r²SCAN run on Ca2Pt2Ge in No. 43 finished: intraband plasma frequency = 2.84 eV, rms electron group velocity at EF = 4.42 ×10⁵ m/s, ρλ = 30.0 ×10⁻¹⁶ Ω m², minimum plasma frequency = 1.78 eV, largest principal plasma frequency = 3.72 eV, product of bulk resistivity and mean free path (ρ0λ) along the optimal axis = 20.0 ×10⁻¹⁶ Ω m²
r2SCAN+rVV10 run on Cd3PCl3 in No. 164 finished: B0 = 42 GPa
r2SCAN+U+rVV10 run on CsAgCo2Cl8 in No. 1 finished: VB1–VB2 splitting in the spin channel of the VBM = 0.00 eV
r2SCAN shifted to the HSE06 gap run on NpCm2N4 in No. 55 finished: long-wavelength limit of the optical refractive index n∞ = 3.02, electronic dielectric constant = 9.12, refractive index at 589 nm = 3.47, double refraction at long wavelengths = 0.054, birefringence at 589 nm = 0.066, lowest photon energy with direct absorption coefficient α_dir ≥ 1 μm⁻¹ = 2.06 eV